Simulation summary

formula & case & theory & remark & result \\
\hline
gaseous C7H12Cl3N3Si (SMILES Cl[Si-]1(Cl)(Cl)N2CCC[N+]3=C2N1CCC3) & from the crystal with space group P21/c, 4 formula units per primitive cell & rev-vdW-DF2 & - & dipole moment 9.72 D; mean Si-Cl bond length 2.107 Å; mean Si-N bond length 1.886 Å \\
gaseous BHBr & name: bromohydridoboron & ωB97M-V without VV10//ωB97X-D3(BJ) & - & dipole moment 0.49 D \\
an isolated pair of neutral P and Os atoms & lowest electronic state found, positive if the Os end is positive & scalar-relativistic r2SCAN & - & dipole moment (0.6 Å apart) 0.10 D; dipole moment (0.7 Å apart) 0.65 D; dipole moment (0.8 Å apart) 1.47 D; dipole moment (0.9 Å apart) 1.81 D; dipole moment (1 Å apart) 2.38 D; dipole moment (1.1 Å apart) -2.13 D \\
an isolated pair of neutral Se and Ba atoms & lowest electronic state found, positive if the Ba end is positive & scalar-relativistic r2SCAN & - & dipole moment (2.2 Å apart) 7.08 D; dipole moment (2.4 Å apart) 8.94 D \\
pair of neutral As and Sb atoms in vacuum & lowest state found, positive when the dipole vector (− to +) points toward Sb & scalar-relativistic r2SCAN & - & dipole moment (2.2 Å apart) 0.91 D \\
an isolated pair of neutral Se and Rb atoms & lowest electronic state found, positive if the Rb end is positive & scalar-relativistic r2SCAN & - & dipole moment (0.3 Å apart) 0.65 D; dipole moment (0.35 Å apart) -0.83 D; dipole moment (0.4 Å apart) 0.35 D; dipole moment (0.45 Å apart) 1.28 D; dipole moment (0.5 Å apart) 1.10 D; dipole moment (0.6 Å apart) 1.64 D \\
pair of neutral Ti and Ta atoms in vacuum & lowest state found, positive when the dipole vector (− to +) points toward Ta & scalar-relativistic r2SCAN & - & dipole moment (0.7 Å apart) -1.35 D; dipole moment (0.8 Å apart) -0.30 D; dipole moment (0.9 Å apart) -0.18 D; dipole moment (1 Å apart) 0.04 D; dipole moment (1.1 Å apart) 0.03 D; dipole moment (1.2 Å apart) -0.31 D \\
pair of neutral Kr and Ru atoms in vacuum & lowest state found, positive when the dipole vector (− to +) points toward Ru & scalar-relativistic r2SCAN & the basis may hold a barely bound electron too tightly & dipole moment (0.35 Å apart) -2.30 D \\
pair of neutral B and Nb atoms in vacuum & lowest state found, positive when the dipole vector (− to +) points toward Nb & scalar-relativistic r2SCAN & - & dipole moment (0.4 Å apart) 1.23 D; dipole moment (0.45 Å apart) 1.52 D; dipole moment (0.5 Å apart) 1.83 D; dipole moment (0.6 Å apart) 2.49 D; dipole moment (0.7 Å apart) 3.01 D; dipole moment (0.8 Å apart) 3.46 D \\
gaseous BiH2(NEt2) & - & PBE0-D3(BJ) & - & dipole moment 0.89 D; HOMO energy -6.04 eV; calculated HOMO-LUMO gap 5.35 eV; zero-point energy 396.6 kJ/mol; standard entropy at 298 K 408 J/(mol K); harmonic wavenumber of the strongest infrared band 1747 cm-1 \\
gaseous MoCl4 & - & PBE0-D3(BJ) & - & dipole moment 0.00 D; HOMO energy -7.31 eV; calculated HOMO-LUMO gap 3.83 eV; zero-point energy 13.1 kJ/mol; standard entropy at 298 K 372 J/(mol K) \\
gaseous AlMe2(Me-amd) & name: (N,N'-dimethylacetamidinato)dimethylaluminium & ωB97M-V without VV10//ωB97X-D3(BJ) & - & dipole moment 4.07 D \\
gaseous ZnCl(NHtBu) & - & PBE0-D3(BJ) & - & dipole moment 2.66 D; HOMO energy -6.59 eV; calculated HOMO-LUMO gap 5.75 eV; zero-point energy 364.2 kJ/mol; standard entropy at 298 K 413 J/(mol K); harmonic wavenumber of the strongest infrared band 1256 cm-1 \\
an isolated pair of neutral He and Zr atoms & lowest electronic state found, positive if the Zr end is positive & scalar-relativistic r2SCAN & - & dipole moment (1.3 Å apart) 0.65 D; dipole moment (1.4 Å apart) 0.36 D; dipole moment (1.5 Å apart) 0.10 D; dipole moment (1.6 Å apart) -0.14 D; dipole moment (1.8 Å apart) -0.50 D; dipole moment (2 Å apart) -0.68 D \\
gaseous Hf(OMe)3(SH) & - & PBE0-D3(BJ) & - & dipole moment 3.29 D; HOMO energy -6.86 eV; calculated HOMO-LUMO gap 6.43 eV; zero-point energy 348.7 kJ/mol; standard entropy at 298 K 523 J/(mol K); harmonic wavenumber of the strongest infrared band 1223 cm-1 \\
gaseous Si(iBu)F2 & name: difluoro(isobutyl)silicon & ωB97M-V without VV10//ωB97X-D3(BJ) & - & dipole moment 2.67 D \\
gaseous SiCl2 & - & ωB97X-D3(BJ) & - & dipole moment 0.89 D \\
pair of neutral Rh and W atoms in vacuum & lowest state found, positive when the dipole vector (− to +) points toward W & scalar-relativistic r2SCAN & - & dipole moment (1.5 Å apart) 0.76 D; dipole moment (1.6 Å apart) 1.10 D; dipole moment (1.8 Å apart) 1.58 D; dipole moment (2 Å apart) 1.38 D \\
pair of neutral Mg and In atoms in vacuum & lowest state found, positive when the dipole vector (− to +) points toward In & scalar-relativistic r2SCAN & - & dipole moment (1.8 Å apart) -1.52 D; dipole moment (2 Å apart) -0.80 D; dipole moment (2.2 Å apart) -1.00 D; dipole moment (2.4 Å apart) -1.12 D; dipole moment (2.6 Å apart) -1.16 D; dipole moment (2.8 Å apart) -1.15 D \\
pair of neutral Mo and Lu atoms in vacuum & lowest state found, positive when the dipole vector (− to +) points toward Lu & scalar-relativistic r2SCAN & - & dipole moment (1.4 Å apart) 0.28 D; dipole moment (1.5 Å apart) 0.71 D; dipole moment (1.6 Å apart) 1.12 D; dipole moment (1.8 Å apart) 0.40 D; dipole moment (2 Å apart) 0.54 D; dipole moment (2.2 Å apart) 0.59 D \\
gaseous HfCp(OtBu)3 & - & PBE0-D3(BJ) & - & dipole moment 0.40 D; HOMO energy -6.72 eV; calculated HOMO-LUMO gap 6.42 eV; zero-point energy 1207.8 kJ/mol; standard entropy at 298 K 759 J/(mol K); harmonic wavenumber of the strongest infrared band 1232 cm-1 \\
gaseous MnO3Cl & name: chlorotrioxomanganese & ωB97M-V without VV10//ωB97X-D3(BJ) & - & dipole moment 0.07 D \\
pair of neutral Ca and Br atoms in vacuum & lowest state found, positive when the dipole vector (− to +) points toward Br & scalar-relativistic r2SCAN & - & dipole moment (0.25 Å apart) 0.83 D; dipole moment (0.3 Å apart) 0.76 D; dipole moment (0.35 Å apart) 0.38 D; dipole moment (0.4 Å apart) 0.93 D; dipole moment (0.45 Å apart) -1.36 D; dipole moment (0.5 Å apart) -1.60 D \\
gaseous Si2Br6 & name: hexabromodisilane & ωB97M-V without VV10//ωB97X-D3(BJ) & - & dipole moment 0.00 D; mean static electronic polarizability 26.3 Å³ \\